First-principles data

formula & symmetry & system & functional & remark & result \\
\hline
Al1 Ga5 P6 & No. 156 & tin-on-gallium substitution (site 1 of 5), Sn doping level: 5% & PBE+D3(BJ) & doubtful & calculated widest gap in the density of states around E$_{F}$ 0.933 eV \\
2H-LiNbS$_{2}$ & No. 194 & - & DFT-HSE06 & - & calculated widest gap in the density of states around E$_{F}$ 1.198 eV; calculated energy separation between the highest filled and lowest empty states 1.198 eV \\